Computed values

wurtzite CoO (P63mc) by r2SCAN+U and HSE06 → maximum polar LO phonon wavenumber 598 cm⁻¹; vs expt.: CoO (Fm-3m): zone-centre LO phonon = 546 cm⁻¹